Computed values

* ordered In$_{2}$Si$_{0.5}$Ge$_{1.5}$O$_{7}$ [P1]: HSE06 calculated electronic band gap 3.97 eV
* Ta2HfNbC2 [P-1]: PBEsol formation energy per atom -0.63 eV per atom
* LaSc$_{3}$ intermetallic [P$\bar{6}$m2]: PBEsol θ$_{D}$ from elastic constants 254.9 K
* YAgSe$_{2}$ (yttrium silver selenide) [C2/m], +1% biaxial strain in the (010) plane: PBEsol mean atomic volume 25.1 Å^3/atom
* HfTa$_{3}$Rh$_{4}$ intermetallic [Cm], -0.8% biaxial strain in the (001) plane: PBEsol near-Fermi-level density of states (DOS, window half-width ≈ 0.2 eV) 0.760 states/eV per atom, strain energy E$_{s}$ 2.600 meV/atom, direction-averaged in-plane stress σ$_{ip}$ (positive for tension) -3.327 GPa
* Ni$_{9}$CdIn$_{2}$ intermetallic [P$\bar{3}$m1]: MACE-MPA-0 (machine-learned potential) formation energy per atom 0.01 eV per atom
* Sr$_{6}$Bi$_{3}$IBr$_{2}$ [C2/m], +4.5% biaxial strain in the (001) plane: vdW-DF-cx calculated lowest direct bandgap 0.839 eV
* Ca$_{2}$CuO$_{2}$Cl [R$\bar{3}$m]: r2SCAN lattice parameter a 3.742 Å, c-axis length 26.98 Å, calculated density 3.216 g/cm³, average nearest-neighbor distance 2.152 Å
* InCu$_{2}$Sn$_{4}$ intermetallic [R$\bar{3}$m]: PBEsol near-Fermi-level density of states (DOS, window half-width ≈ 0.2 eV) 0.370 states/eV per atom, Hill-averaged shear modulus G$_{H}$ 19.60 GPa, Young's modulus (Voigt–Reuss–Hill average) 53.49 GPa, elastic tensor component C$_{11}$ 94.00 GPa, elastic tensor component C$_{12}$ 48.97 GPa, elastic tensor component C$_{13}$ 57.02 GPa
* Mn2FeHf3Sb6 [P-31m]: HSE06 near-Fermi-level density of states (DOS, window half-width ≈ 0.4 eV) 0.250 states/eV per atom, spin polarisation near the Fermi level -6.24 %, maximum spin magnetic moment on a single atom 4.422 μB, MnHfSb$_{2}$–FeHfSb$_{2}$ mixing energy (P$\bar{3}$m1 endmembers as reference) -75.32 meV/atom
* Mg$_{3}$CuS$_{3}$Se [Cm]: LDA calculated electronic band gap 0.00 eV
* MgAl2O4 spinel [Fd-3m]: HSEsol calculated lowest direct bandgap 7.111 eV